Computed values

[HLE17] SiO2 (space group Cc), +3% shear strain between [010] and [001]: electron band mass = 0.60 m₀; vs observed: SiO2 (amorphous): electron mass 0.5 m_e (film, tunnelling effective mass, thermally grown thin oxide, Fowler-Nordheim tunnelling)
[hybrid DFT (HSE06)] ordered Mo₀.₅W₀.₅N₂ (space group P-6m2, no. 187), +3% biaxial strain in the (11-20) plane, other dimensions held: electron band mass = 0.61 m₀